- InGaNAs [P3m1, #156]: PBEsol calculated band gap 0.00 eV
- Ti3Co3Si2Ge [P-6, #174]: PBE net magnetic moment μ 0.05 Bohr magnetons per atom